Crystal	Theory	Vibrational contribution to the free energy at 50 K [meV atom⁻¹]	Vibrational contribution to the free energy at 100 K [meV atom⁻¹]	Vibrational contribution to the free energy at 200 K [meV atom⁻¹]	Vibrational contribution to the free energy at 298 K [meV atom⁻¹]	Vibrational contribution to the free energy at 600 K [meV atom⁻¹]	Vibrational contribution to the free energy at 1000 K [meV atom⁻¹]
NASICON-type MnTi4(PO4)6	r2SCAN+U	93	92	85	71	0.0	-146